Within r2SCAN, Ba2SrZn2P4 in C2/m is found to have a bulk modulus of 53 GPa. Ca₂Pd₃ in Immm, no. 71 was studied in r2SCAN+rVV10, where its bulk modulus equals 83 GPa.